Calculated properties

- Al₅Ni₂Zr [I4/mmm]: r2SCAN + Boltzmann transport with electron-phonon scattering (remark: this method missed its lab check on Hall coefficients for a constant mean free path; so anisotropic that a polycrystal's value can lie far from the mean) ordinary low-field Hall coefficient RH for B ∥ a at 295 K (negative for electrons) 5.63 ×10⁻¹⁰ m³/C, low-field ordinary Hall coefficient RH at 295 K for B ∥ c 0.649 ×10⁻¹⁰ m³/C, 295 K ordinary Hall coeff. (low field, avg. over directions, − for electrons, + for holes) 3.97 ×10⁻¹⁰ m³/C, Hall mobility μH limited by electron-phonon scattering (T = 295 K, from orientationally averaged quantities) 29 cm2/V·s
- ruthenium metal (Ru) [P6₃/mmc], brittle cleavage on a (0001) plane containing an interstitial carbon layer, carbon sheet concentration 3.95/nm², equivalent to 1 in every 4 primitive planar cells, neutral supercell, split at an interlayer distance of 2.13 Å: PBEsol on rescaled r2SCAN geometries (remark: not checked against measurements) E_seg per C atom (bulk → relaxed cleavage surface, negative values weaken cohesion) -1.57 eV, relative change in relaxed cleavage energy compared with the pristine crystal -16.3 %, ideal work of separation to form two relaxed surfaces 5.12 J/m²